Calculated properties

NbTaC(112̄0) surface [#156], slab thickness = 7.8 Å
functional: DFT (PBE)
vacuum work function: 3.49 eV

Fe₃Co₂Ni [#123]
functional: DFT (PBEsol)
ΔEf: 0.01 eV per atom

ilmenite-type NiTiO₃, Fe at the Ni position (FeNi), 12.5% Fe-doped
functional: r2SCAN meta-GGA
remark: not the ground state
a-axis length: 5.034 Å
c lattice constant: 13.73 Å
mean dopant-site bond length (CN = 6): 2.082 Å
relative change in mean atomic volume: 0.399 %

B2 BeCo(110) surface, slab thickness = 11.0 Å
functional: DFT-LDA
DOS within ~0.2 eV of EF: 1.069 states/eV per atom
spin polarization P close to the Fermi level: -46.56 %
maximum local spin moment: 0.826 Bohr magnetons

Sb, slab model of the (0001) surface, ~11 Å thick, outermost Sb replaced by As
functional: DFT (PBE)
remark: doubtful
DOS within ~0.2 eV of EF: 0.158 states/eV per atom

TiVGe4 [F222]
functional: r2SCAN meta-GGA
a-axis length: 4.920 Å
unit-cell edge length b: 8.504 Å
c lattice constant: 8.668 Å
crystal density: 7.131 g/cm³
average nearest-neighbor distance ⟨dNN⟩: 2.588 Å
average bond length from V to its 10 closest atoms: 2.741 Å

Zn₂PBr [#156], free-standing 2D crystal, 4-layer slab
functional: MS2
remark: doubtful
ionization potential (IP): 3.85 eV

ZrNbN₂(112̄0) surface [#187], slab thickness = 4.6 Å
functional: r2SCAN+rVV10
vacuum work function: 3.88 eV

IrCoSi₂, slab model of the (001) surface, ~9 Å thick, outermost Ir replaced by Pd
functional: DFT (PBE)
vacuum work function: 4.59 eV

quaternary Heusler VFeCoAl(110) surface [#216], slab thickness = 4.0 Å
functional: r2SCAN meta-GGA
remark: doubtful
vacuum work function: 4.50 eV

ordered Ge₀.₅Si₀.₅O₂(100) surface [#113], slab thickness = 8.7 Å
functional: HSE06@PBE
ionization potential (IP): 9.77 eV

ordered In₀.₆Al₀.₄As₀.₂Sb₀.₈ [#8], neutral Al-on-In antisite defect (AlIn) (site 3 of 3), cell size N_atoms = 30
functional: DFT (PBE)
mean radial shift ⟨Δr⟩ of the defect's first neighbours (negative if inward): -0.131 Å
maximum change in position of a host atom: 0.143 Å